[PW91] cobalt chloride (CoCl2), atomically thin sheet, uniaxial strain of +0.75% parallel to the shortest primitive vector: ionisation energy = 6.3 eV
[optB88-vdW] rhombohedral ordered In0.5Ga0.5N (space group #166), at a pressure of 16 GPa: volume = 11 Å³ per atom
[PBE0@PBE] orthorhombic Sn3MgO4 (space group #38), -0.8% equibiaxial strain in (001): calculated E_gap = 2.1 eV
[DFT (LDA)] tetragonal ordered Sn0.5Ge0.5O (space group #129), -3% equibiaxial strain in (001): calculated minimum direct energy gap = 1.969 eV